Simulation summary

* bare Mo(110), reaction Ru(EtCp)2 → C14H17Ru* + H* (by C-H scission; Ru(EtCp)2 = bis(ethylcyclopentadienyl)ruthenium) at a full inhibitor layer of (dimethylamino)trimethylsilane (bound by SiMe3(NMe2) → SiC5H14N* + ½ H2; 2.0 per nm²), less one molecule per cell,, 1.54 nm² cell: r²SCAN+rVV10 (remark: an unconfirmed saddle) C–H distance of the forming or breaking bond in the activated complex 1.54 Å, H–Mo distance of the forming or breaking bond in the activated complex 1.81 Å, C–Mo distance of the forming or breaking bond in the activated complex 2.27 Å
* reaction [Si(OH)3–OB(OH)3]⁻(aq) + HF2⁻(aq) (Si–O cleavage, borosilicate glass cluster model), microsolvated by 3 extra waters, 1 mol/L etchant, associative route: r²SCAN-D4/SMD//B3LYP-D4 (remark: this method missed its lab check; continuum solvation is poor at so high a charge) complexation free energy at 25 °C (reactant complex minus separated reactants) -7.7 kJ/mol, Gibbs free energy of the first transition state (Si-F bond formation) relative to the separated reactants at 25 °C 45.2 kJ/mol, G(adduct intermediate) − G(separated reactants) at 25 °C 35.6 kJ/mol, G(TS2) − ΣG(isolated reactants) for Si–O bond breaking with 2 H transfers at 25 °C 42.8 kJ/mol, relative Gibbs energy of the post-reaction complex (25 °C, separated reactants as zero) -10.3 kJ/mol
* bare anatase TiO2 (101) slab, etch step *Ti + *OH + HF(g) → *Ti-F + H2O(g) (HF turning OH into H2O; once the site has reacted with 1 HF), in-plane supercell area: 1.16 nm2: transition-state theory on RPBE//r²SCAN+rVV10 (remark: not checked against measurements; the barrier may be largely the molecule's release from another site; the products lie above the transition state) base-10 logarithm of the forward rate per unoccupied site in s⁻¹, from the gas at 1 Torr, 600 °C 1.9, log10 k (k in s⁻¹) at 25 °C, starting from the adsorbed state 8.4
* Ir(PF3)4 on the Al/Ir-terminated (110) surface of IrAl: rev-vdW-DF2 (remark: some starts fell apart, so it may be short-lived) shortest adsorbate-surface Ir-Ir bond length 2.83 Å, nearest-neighbour Ir_ads–Al_surf distance 3.07 Å, nearest-neighbour P_ads–Ir_surf distance 2.46 Å, nearest-neighbour F_ads–Al_surf distance 2.15 Å, maximum Ir–P bond distance in the adsorbate 2.33 Å, maximum F–P bond distance in the adsorbate 1.68 Å
* gas-phase reaction TeMePh → TeMe + Ph: a collision-limit estimate on ωB97M(2)//PBE0-D3(BJ) (remark: not checked against measurements; spin-orbit coupling is treated only roughly) log10 of an upper bound on the high-pressure rate constant in s⁻¹ at 200 °C -11.6, log10 of an upper bound on the high-pressure rate constant in s⁻¹ at 300 °C -6.4, log10 of an upper bound on the high-pressure rate constant in s⁻¹ at 400 °C -2.8
* polar orthorhombic (Pca21) Hf0.5Zr0.5O2 with Gd on 12.5% of the cation sites and Ta on 12.5% of the cation sites, unstressed, disorder represented by a single Hf12Zr12Gd4Ta4O64 quasirandom cell: r2SCAN meta-GGA (remark: not checked against measurements) bulk modulus (Voigt–Reuss–Hill average) 184 GPa, GH 99 GPa
* gas-phase reaction Zn(acac)2 + NH3 → Zn(NH2)(acac) + Hacac, acac: acetylacetonato: ωB97M(2)//PBE0-D3(BJ) (remark: not checked against measurements) ΔrH(298 K) 115.9 kJ/mol
* Pca2_1 ZrO2 (001) slab in vacuum (4 cation layers), P along c, 1 F⁻ adsorbed on the P+ surface and 1 F substituting for O on the P− surface per 27 Å²: HSE06 on r²SCAN+rVV10 geometries (remark: this method missed its lab check; the k-mesh can miss a band edge) ionization energy from the bulk VBM at the positive polar surface 7.50 eV, ionisation energy from the bulk band edge (polarisation's negative face) 8.65 eV
* amorphous In-Ga oxide (In:Ga = 1:1), Ga atom (bonded to 4 O; 3.24 Å from the defect) at interstitial H (charge -1; as H on metal; nearest metals In at 1.7 Å, In at 2.0 Å, Ga at 3.2 Å, Ga at 3.5 Å and In at 3.5 Å): r2SCAN meta-GGA (remark: not checked against measurements; a learned potential made the glass; usually not the lowest form at this charge; includes a lasting rearrangement of the glass; without the cell's charged background, about 0.2 eV higher per unit of positive charge; with the core hole its sign may differ) initial-state gallium 1s core-electron binding energy minus its mean value in the film without defects -0.13 eV, Ga 1s BE shift (initial state only, same atom, defective minus pristine) 0.02 eV
* gas-phase reaction BCl3(OMe2) → BCl3 + Me2O: PBE0-D3(BJ) interatomic distance from boron to the oxygen atom of the leaving ligand in the reactant 1.615 Å, total Wiberg-Mayer bond order to the leaving ligand 0.59, relaxed bond stiffness (inverse compliance) of the bond being cleaved 122 N/m, QTAIM charge of the leaving ligand in the reactant 0.04 e, electronic dissociation energy with fragments kept at their geometries in the reactant 165 kJ/mol
* adsorbate-free CoSi2(111) cut to expose an intact Si-Co-Si sandwich layer, C atom (bonded to 3 H and C; one of 2 alike) of intact adsorbed iPrOH, 0.91 nm⁻² coverage: RPBE ΔSCF on r²SCAN+rVV10 geometries (remark: not checked against measurements; the hole is probably overscreened in this small cell) core-level C 1s binding-energy shift (relative to C bonded to 3 H and C in gaseous iPrOH, after adding the adsorbate-free surface's work function) 0.11 eV
* unpassivated clean InP(110) surface, reaction Zn(CH3)2(g) → ZnCH3* + CH3* (dissociative adsorption; ZnCH3 goes to the P atom and CH3 to the In atom) at two bonded surface atoms (bare In and bare P), 1.47 nm² simulation cell: transition-state theory on ωB97M-V//r²SCAN+rVV10 (remark: r2SCAN+rVV10 missed its lab check on barriers) log10 of the rate in s⁻¹ per unoccupied site for gas-phase reactant at 1 Torr crossing the barrier at 550 °C 4.4, log10 of the rate in s⁻¹ per unoccupied site for gas-phase reactant at 1 Torr crossing the barrier at 700 °C 4.0, log10 k (s⁻¹) for barrier crossing from the adsorbed state, 400 °C 9.4, log10 k (s⁻¹) for barrier crossing from the adsorbed state, 550 °C 10.1, log10 k (s⁻¹) for barrier crossing from the adsorbed state, 700 °C 10.5
* Ru atom loss on electron ionization of gas-phase Ru(OAc) (giving rearranged OAc⁺ + 2e⁻): CCSD(T)//ωB97X-D3(BJ) (remark: not checked against measurements; an atom's spin-orbit lowering may be too small) thermochemical threshold Eth(0 K) 11.34 eV
* gas-phase reaction Al(CH3CH(CH3)O)Cl2 → Al(CH3CHO)Cl2 + CH3: ωB97M(2)//PBE0-D3(BJ) (remark: not checked against measurements) heat of reaction, ΔH, at 298 K 372.7 kJ/mol
* (Gd, Ta) co-doped monoclinic ZrO2 (P21/c) with 3.12% Gd and 3.12% Ta on the cation sites, unstressed, disorder represented by a single Zr30GdTaO64 quasirandom cell: HSE06 on r²SCAN+rVV10 geometries (remark: not checked against measurements; 4f levels left out) top of the occupied states relative to that of the polar Pca2_1 phase, anion-aligned -0.02 eV, conduction band edge relative to that of the polar Pca21 phase, with levels aligned at the anions -0.13 eV
* free pair of neutral boron and technetium atoms, lowest electronic state found, relative to the separated-atom limit: scalar-relativistic PBE0 (remark: not checked against measurements) pair interaction energy at an interatomic distance of 0.9 Å 53.53 eV, pair interaction energy at an interatomic distance of 1 Å 30.41 eV, pair interaction energy at an interatomic distance of 1.1 Å 15.84 eV, pair interaction energy at an interatomic distance of 1.2 Å 7.069 eV, pair interaction energy at an interatomic distance of 1.3 Å 1.853 eV, pair interaction energy at an interatomic distance of 1.4 Å -1.205 eV
* amorphous In-Ga-Zn oxide (In:Ga:Zn = 10:1:1), O atom (bonded to 3 In and 1 Zn at 1.93 to 2.32 Å), defect-free, quenched sample 1: r²SCAN with semicore states (remark: such values missed their lab check; a learned potential made the glass) C_Q(¹⁷O) -2.60 MHz
* free pair of neutral molybdenum and bismuth atoms, lowest-energy state found, separate α and β spatial orbitals: scalar-relativistic r²SCAN ⟨S²⟩ at 0.9 Å 0.75, ⟨S²⟩ at 1 Å 0.75, ⟨S²⟩ at 1.1 Å 0.75, ⟨S²⟩ at 1.2 Å 0.75, ⟨S²⟩ at 1.3 Å 0.75, ⟨S²⟩ at 1.4 Å 0.75
* gaseous Zr(NMe2), name: (dimethylamido)zirconium: r²SCAN-D4//ωB97X-D3(BJ) (remark: not checked against measurements; a ground state's spin is unsure) IP_vert 5.56 eV, first adiabatic ionization energy (cation relaxes to a rearranged structure) 5.48 eV, vertical electron affinity EA_v 0.51 eV, EA (adiabatic) 0.59 eV
* amorphous Ga-Zn-O with Ga:Zn = 5:1, O atom (neighbours Ga at 1.84 Å (which has 4 O), Ga at 1.86 Å (4 O), Zn at 2.00 Å (4 O); H at 2.29 Å; 2.3 Å from the defect) at interstitial H (charge 0; as H on metal; nearest metals Zn at 1.9 Å, Ga at 2.2 Å, Ga at 2.8 Å, Ga at 2.9 Å and Ga at 3.0 Å): r2SCAN meta-GGA (remark: a learned potential made the glass; this form is never the stable one in HSE06) s-orbital spin population in the atom's PAW sphere 0.007 electrons, p-orbital spin population in the atom's PAW sphere 0.075 electrons
* bixbyite In2O3 [Ia-3], Ge on In's site next to N on O's site, charge +3, spin 1/2, on the In site with 6 O at a mean 2.19 Å, about C1 symmetry, nucleus: In with 6 O at 2.11 to 2.33 Å, 3.19 Å from the atom with the most spin: PBEsol on HSE06 geometries CQ(¹¹⁵In) 225 MHz, atomic spin population (Voronoi partitioning) 0.008 electrons
* Y2MgGe2 [P4/mbm, no. 127], relaxed using the r2SCAN functional: r²SCAN + spin-orbit coupling + Boltzmann transport with a constant mean free path (remark: the same calculation in r2SCAN missed its lab check) low-field ordinary Hall constant at 295 K for a field applied along the a direction (positive if hole-like) -3.26 ×10⁻¹⁰ m³/C, ordinary Hall resistivity per unit field ρH/B at 295 K for weak B along c (negative for electron-like conduction) 19.1 ×10⁻¹⁰ m³/C, orientation-averaged normal Hall coefficient at 295 K (low field, negative for n-type conduction) 4.20 ×10⁻¹⁰ m³/C
* diamond cubic Si [Fd-3m, no. 227], defect pair of boron on a lattice site and tellurium on a lattice site, charge 0, Cs but nearly C3v symmetry, local vibrational mode: the 2nd highest of 2: r2SCAN meta-GGA (remark: a nearby empty level may soften the modes too much) wave number within the harmonic approximation 637 1/cm, harmonic frequency calculated in the 64-atom host supercell with one k-point 620 1/cm, harmonic LVM frequency for ¹⁰B instead of ¹¹B at the defect B site 662 1/cm, harmonic frequency with one ²⁸Si atom 2.08 Å from the defect's B replaced by ³⁰Si 635 1/cm
* amorphous Al2O3 with 7.2 OH per nm², C atom (bonded to 2 H and 2 F) of intact adsorbed CH2F2, coverage 0.90 per nm²: r²SCAN ΔSCF on r²SCAN+rVV10 geometries (remark: not checked against measurements; one small patch, and a learned potential made the glass; the surface is metastable, as it has a lower form) C 1s core-level shift in the initial-state approximation, referenced to C with 2 H and 2 F bonded neighbours in gaseous CH2F2 0.64 eV
* sinoite (Si2N2O), defect pair of substitutional aluminum on the silicon site and an oxygen vacancy, charge +1, atom: Al with 3 N at 1.75 to 1.76 Å, part of the defect: HSE06 ΔSCF on r²SCAN geometries (remark: such values missed their lab check, which had only other elements) Al 2p binding energy minus that of aluminum substituting for silicon in charge state -1 2.18 eV
* amorphous In-Ga-Zn oxide (In:Ga:Zn = 3:1:2), Zn atom (bonded to 3 O; to 4 O without the defect; 1.48 Å from the defect) at an O vacancy (charge 0; the missing O was bonded to 3 In and 1 Zn; nearest metals Zn at 1.5 Å, In at 2.0 Å, In at 2.4 Å, In at 2.7 Å and In at 3.4 Å): HSE06 on r²SCAN geometries (remark: such values missed their lab check; a learned potential made the glass; includes a lasting rearrangement of the glass; the sign means little, as η is near 1) zinc-67 quadrupolar coupling C_Q -4.5 MHz
* gas-phase dissociative ionization e⁻ + MgMe(OH) → MgMe + OH⁺ + 2 e⁻: r²SCAN-D4//ωB97X-D3(BJ) (remark: not checked against measurements) thermochemical threshold Eth(0 K) 17.54 eV
* bare molybdenum(110) versus amorphous SiO2, OH coverage 4.1 nm⁻², initial uptake of (1-ethyl-1,4-cyclohexadiene)(ethylbenzene)ruthenium with no inhibitor, precursor partial pressure 10 Pa: transition-state theory on optB88-vdW//r²SCAN+rVV10 (no better than guessing on published processes) (remark: r2SCAN+rVV10 missed its lab check on sticking probabilities; first steps on ideal surfaces, not a film's selectivity; one patch of a glass that a learned potential made; the reference surface relaxed to a lower form; the slab has a lower form; this approach missed its lab check on selectivity; uptake on Mo(110) may be too high; uptake on SiO2 is rough) log10(R_Mo(110)/R_SiO2) for uptake at 150 °C 0.9
* bare Ru(0001), Hf atom (in Cl3Hf; bonded to 3 Cl, and to 3 Ru of the surface) of the adsorbed product of the step HfCl4 → HfCl3* + Cl*, coverage 0.99 per nm²: r²SCAN ΔSCF on r²SCAN+rVV10 geometries (remark: not checked against measurements; the product may have lower forms; less sure for a transition metal in a compound) XPS chemical shift of Hf 4f7/2 vs. Hf bonded to 4 Cl in HfCl4(g) (adsorbate-free surface work function added) -3.61 eV, initial-state Hf 4f7/2 binding energy shift (vs. Hf bound to 4 Cl in gaseous HfCl4, work function of the adsorbate-free surface added) -0.63 eV, core-hole relaxation component of the hafnium 4f7/2 binding energy shift relative to Hf bonded to 4 Cl in an isolated HfCl4 molecule, vacuum-aligned by adding the work function of the adsorbate-free slab -2.98 eV
* clean (100) facet of TiN, ordered monolayer of the carboxylic acid C9H18O2 (R-COOH → RCOO* + ½ H2, R = octyl), grafting density 3.74 molecules/nm², 1 per simulation cell: BEEF-vdW on rev-vdW-DF2 geometries (remark: not checked against measurements) reaction energy per molecule relative to the uncoated surface and gas-phase molecules (negative = favorable) -2.63 eV, substrate work function before coating 3.15 eV
* monolayer of MoS2, one impact of a neutral 25 eV H atom, incident along the normal, aimed at a point 0.1 Å from the highest Mo atom, on a line that passes 1.77 Å from S at the top and 1.80 Å from S at the top, slab at 0 K, depths below the host's highest atom, negative above it: r²SCAN molecular dynamics (remark: one trajectory, not a mean) kinetic energy of the impinging particle at a simulation time of 5.2 fs 0.45 eV, kinetic energy of the impinging particle at a simulation time of 6.3 fs 22.41 eV, kinetic energy of the impinging particle at a simulation time of 7.3 fs 23.87 eV, kinetic energy of the impinging particle at a simulation time of 8.2 fs 24.05 eV, kinetic energy of the impinging particle at a simulation time of 10 fs 24.03 eV, kinetic energy of the impinging particle at a simulation time of 11 fs 24.01 eV
* CH2CHC(O)CHCC on the (211) surface of rhodium: rev-vdW-DF2 nearest-neighbour C_ads–Rh_surf distance 1.97 Å, nearest-neighbour O_ads–Rh_surf distance 2.08 Å, longest C-C bond length in the adsorbate 1.47 Å, C-O bond length of the adsorbed species 1.29 Å